Calculated properties

the Nb-Ni compound NbNi in P4/mmm was studied in r²SCAN, where its mass per unit volume equals 8.970 g/cm³, its average nearest-neighbor distance ⟨d_NN⟩ equals 2.703 Å, its a-axis length equals 2.716 Å, its length of lattice vector c equals 3.805 Å and its average Ni-site bond length (12 nearest neighbors) equals 2.707 Å.

Within GGA-PBEsol, the rubidium calcium chloride RbCa2Cl5 in Immm (at 6 gigapascals) is found to have a cell volume per atom of 22.5 Å^3/atom.